First-principles data

crystal & symmetry & functional & result & expt. \\
\hline
Zn4N2BrCl & P21, monoclinic & DFT-r2SCAN & volume 17.5 Å³ per atom & - \\
TaGe2 & P6222, hexagonal & anisotropic Eliashberg theory in PBEsol & Tc (aniso. Eliashberg) 1.8 K & superconducting temperature 1.93 K (C40, bulk specimen) \\